We ran HSE06 on V_Si with 2 H atoms added, near the interface of Si2N2O on Si(001) (3.5 Å into the Si from interface 1) (remark: one site in one model; a broken-symmetry spin state; an unsure charge correction; not checked against measurements) and found that its binding energy (positive if bound) relative to 2 separate atoms of interstitial H 8.4 Å into the Si (Fermi level at the VBM of Si) is 4.94 eV and its binding energy (positive if bound) relative to 2 separate atoms of interstitial H 8.4 Å into the Si (Fermi level at mid-gap of Si) is 5.45 eV.